DFT (PBEsol) gives monoclinic Li₇Mg₅Ni₄Ag₂ (Cm) a volume of 14.8 Å³ per atom. DFT (r2SCAN) predicts that orthorhombic Mn₂Fe₃Sn₃ (Pmmm) (cell parameters taken from Mn₂Fe₃Ga₃) has a mean distance to the nearest neighbour of 2.562 Å and a mean distance from the Sn site to its 12 nearest neighbours of 2.660 Å. rev-vdW-DF2 predicts that monoclinic HfPt₂Se₄Te₂ (Cm) has a volume of 24.2 Å³ per atom. DFT (PBEsol) gives trigonal Ti₃TaAl₂N₂ (P3̄m1) ([112̄0] axis strained by -1.5%, remaining dimensions unchanged) a density of states within about 0.4 eV of the Fermi level of 0.379 states/eV per atom, an energy relative to the unstrained cell of 3.285 meV/atom and a uniaxial stress, positive in tension of -5.378 GPa.